Computed values

Task: estimate the DFT (PBE) result for the (010) surface of SnGeSi4 in Imm2 (6.1 Å film, hydrogen-capped).
Answer: electron affinity 3.52 eV

Q: What does DFT (PBEsol) give for the (11-20) facet of aluminium monoxycarbide in R3m (9.7-Å-thick slab)?
A: The electron affinity is 4.85 eV.

Q: What does vdW-DF-C09 give for a sheet of BP in P63/mmc (2 layers)?
A: The electron affinity is 5.05 eV.

Q: What does DFT (PBE) give for a sheet of 1T-platinum(IV) selenide (number of layers: 2)?
A: The electron affinity is 4.60 eV.

Q: What does DFT (PBEsol) give for the (010) facet of lanthanum orthotantalate in P2/c (17.0-Å-thick slab)?
A: The electron affinity is 2.99 eV.

Q: What does PBE0@PBE give for the (100) facet of SnGeO4 in Cmmm (13.1-Å-thick slab)?
A: The electron affinity is 6.84 eV.

Q: What does DFT (PBEsol) give for the (11-20) facet of MgZnO2 in R3m (6.5-Å-thick slab)?
A: The electron affinity is 3.57 eV.

Task: estimate the DFT (PBEsol) result for the (010) facet of Ge2STe in Cm (4.0-Å-thick slab).
Answer: electron affinity 4.02 eV

Task: estimate the r2SCAN meta-GGA result for the (010) surface of SiSn in Cm (6.3 Å film, hydrogen-capped).
Answer: electron affinity 3.36 eV

Task: estimate the PBE+D3(BJ) result for a sheet of In2SeS in P63mc (number of layers: 3) (remark: doubtful).
Answer: electron affinity 4.55 eV

Q: What does LAK give for a (11-20) film of CdHgTe2 (t_film ≈ 9 Å, surface ∥ parent {110}_cubic, outermost Te → S)?
A: The electron affinity is 4.72 eV.

Q: What does PBE+D3(BJ) give for a sheet of γ-GaSe in R3m (1 layer)?
A: The electron affinity is 3.80 eV.
Experimentally, GaSe (phase not stated) has an electron affinity of 3.35 eV.

Q: What does r2SCAN+rVV10+SOC give for the (111) facet of fluorite-type strontium dichloride (4.0-Å-thick slab)?
A: The electron affinity is 1.81 eV.

Task: estimate the r2SCAN meta-GGA result for the (11-20) facet of lithium gallium ditelluride in R3m (11.0-Å-thick slab).
Answer: electron affinity 4.48 eV

Q: What does DFT (PBEsol) give for the (010) surface of Si2P2S in Cmc21 (6.3 Å film)?
A: The electron affinity is 4.23 eV.

Q: What does DFT (PBE) give for the (11-20) surface of In2PAs in R3m (4.3 Å film)?
A: The electron affinity is 3.57 eV.

Q: What does r2SCAN+rVV10 give for a sheet of ZrSnS4 in P2/m (5 layers)?
A: The electron affinity is 6.44 eV.

Q: What does HSE06 hybrid DFT give for a sheet of tin(II) selenide?
A: The electron affinity is 3.19 eV.

Q: What does DFT (PBE) give for the (100) facet of FeAlF5 in Immm (9.0-Å-thick slab)?
A: The electron affinity is 4.51 eV.

Q: What does PBEsol+D3(BJ) give for the (10-10) facet of 2H-aluminium nitride (10.8-Å-thick slab)?
A: The electron affinity is 3.01 eV.
Experiment gives AlN (wurtzite, P63mc) an electron affinity of 1.9 eV (298 K).

Q: What does DFT-LDA give for the (110) facet of ZB gallium(III) arsenide (4.1-Å-thick slab)?
A: The electron affinity is 3.91 eV.
As measured, the (110) surface of GaAs (F-43m) has an electron affinity of 4.07 eV (single crystal, (110) face, photoelectric threshold minus gap).

Q: What does DFT (PBEsol) give for the (11-20) facet of delafossite LaCuO2 (7.6-Å-thick slab)?
A: The electron affinity is 1.57 eV.

Q: What does DFT-LDA give for the (100) facet of SnSi2Ge3 in I-4m2 (8.1 Å thick hydrogen-passivated film)?
A: The electron affinity is 3.33 eV.

Q: What does DFT (PBEsol) give for the (110) facet of zinc-blende gallium(III) nitride (6.4-Å-thick slab)?
A: The electron affinity is 4.22 eV.
In the lab, GaN (wurtzite, P63mc) shows an electron affinity of 4.1 eV (298 K).

Q: What does DFT (PBE) give for the (100) facet of In5P4As in I-4m2 (6.4-Å-thick slab)?
A: The electron affinity is 4.47 eV.

Q: What does DFT-LDA give for the (100) surface of GeSiO4 in Cmmm (12.3 Å film)?
A: The electron affinity is 5.85 eV.

Q: What does PW91 give for the (11-20) facet of Al2PAs in R3m (17.8-Å-thick slab)?
A: The electron affinity is 4.36 eV.

Task: estimate the rev-vdW-DF2 result for a sheet of Sb2SeTe2 in Cm (1 layer thick) (remark: doubtful).
Answer: electron affinity 4.71 eV

Task: estimate the PBE+D3(BJ) result for the (100) facet of Na3LiAgCl3Br2 in Imm2 (7.9-Å-thick slab).
Answer: electron affinity 3.11 eV

Q: What does PBE0@PBE give for the (11-20) facet of ZnHgSSe in R3m (8.1-Å-thick slab)?
A: The electron affinity is 3.90 eV.

Q: What does PBE+D3(BJ) give for a sheet of Bi2Sb4Te9 in C2/m (number of layers: 2)?
A: The electron affinity is 4.32 eV.

Q: What does HSEsol give for the (11-20) facet of Sc2InAlN4 in P3m1 (8.7-Å-thick slab)?
A: The electron affinity is 2.70 eV.